{"formula": "trigonal Hf₂S₃Se", "sg": "P3m1", "xc": "PBE+D3(BJ)", "hole mass (harmonic mean over directions) [m_e]": 0.309}